{"compound": "the gas-phase reaction TiCl3(SMe) → TiCl3 + SMe", "method": "a collision-limit estimate on ωB97M-V//PBE0-D3(BJ)", "remark": "not checked against measurements; unsure, as CCSD(T) disagrees", "log10 of an upper bound on the high-pressure rate constant in s⁻¹ at 200 °C": -8.3, "log10 of an upper bound on the high-pressure rate constant in s⁻¹ at 300 °C": -3.8, "log10 of an upper bound on the high-pressure rate constant in s⁻¹ at 400 °C": -0.7}
{"compound": "the gas-phase reaction InCl2(OSiH3) → InCl(OSiH3) + Cl", "method": "a collision-limit estimate on r2SCAN-D4//PBE0-D3(BJ)", "remark": "not checked against measurements", "log10 of an upper bound on the high-pressure rate constant in s⁻¹ at 200 °C": -22.0, "log10 of an upper bound on the high-pressure rate constant in s⁻¹ at 300 °C": -15.2, "log10 of an upper bound on the high-pressure rate constant in s⁻¹ at 400 °C": -10.4}
{"compound": "gas-phase reaction AlMe → Al + Me", "method": "a collision-limit estimate on CCSD(T)//PBE0-D3(BJ)", "remark": "not checked against measurements", "log10 of an upper bound on the high-pressure rate constant in s⁻¹ at 200 °C": -16.3, "log10 of an upper bound on the high-pressure rate constant in s⁻¹ at 300 °C": -10.6, "log10 of an upper bound on the high-pressure rate constant in s⁻¹ at 400 °C": -6.6}
{"compound": "the gas-phase reaction Al(dmamp)3 → Al(dmamp)2 + dmamp", "system": "dmamp: 1-dimethylamino-2-methyl-2-propoxo", "method": "a collision-limit estimate on r2SCAN-D4//PBE0-D3(BJ)", "remark": "not checked against measurements", "log10 of an upper bound on the high-pressure rate constant in s⁻¹ at 200 °C": -28.4, "log10 of an upper bound on the high-pressure rate constant in s⁻¹ at 300 °C": -19.6, "log10 of an upper bound on the high-pressure rate constant in s⁻¹ at 400 °C": -13.4}
{"compound": "the gas-phase reaction SeCl(NEtMe) → SeCl + NEtMe", "method": "a collision-limit estimate on r2SCAN-D4//PBE0-D3(BJ)", "remark": "not checked against measurements", "log10 of an upper bound on the high-pressure rate constant in s⁻¹ at 200 °C": -5.0, "log10 of an upper bound on the high-pressure rate constant in s⁻¹ at 300 °C": -0.8, "log10 of an upper bound on the high-pressure rate constant in s⁻¹ at 400 °C": 2.0}
{"compound": "gas-phase reaction SeMe(OMe) → SeMe + OMe", "method": "a collision-limit estimate on ωB97M(2)//PBE0-D3(BJ)", "remark": "not checked against measurements", "log10 of an upper bound on the high-pressure rate constant in s⁻¹ at 200 °C": -7.2, "log10 of an upper bound on the high-pressure rate constant in s⁻¹ at 300 °C": -2.8, "log10 of an upper bound on the high-pressure rate constant in s⁻¹ at 400 °C": 0.2}
{"compound": "gas-phase reaction Co(MeCp)(C4H6) → Co(C4H6) + MeCp", "system": "C4H6: butadiene", "method": "a collision-limit estimate on ωB97M(2)//PBE0-D3(BJ)", "remark": "not checked against measurements; far from the other functionals; a ground state's spin is unsure", "log10 of an upper bound on the high-pressure rate constant in s⁻¹ at 200 °C": -44.3, "log10 of an upper bound on the high-pressure rate constant in s⁻¹ at 300 °C": -32.8, "log10 of an upper bound on the high-pressure rate constant in s⁻¹ at 400 °C": -24.7}
{"compound": "gas-phase reaction [GaH2(NMe2)]2 → 2 GaH2(NMe2)", "method": "a collision-limit estimate on CCSD(T)//PBE0-D3(BJ)", "remark": "not checked against measurements", "log10 of an upper bound on the high-pressure rate constant in s⁻¹ at 200 °C": -2.2, "log10 of an upper bound on the high-pressure rate constant in s⁻¹ at 300 °C": 1.5, "log10 of an upper bound on the high-pressure rate constant in s⁻¹ at 400 °C": 4.1}